Calculated properties

BEEF-vdW predicts that CoNiV4Se8 in P-1, No. 2 (remark: doubtful: it includes the strain energy of another functional's geometry) has an energy relative to the composition-weighted average of NiV2Se4 and CoV2Se4 in their C2/m forms of -0.490 meV/atom.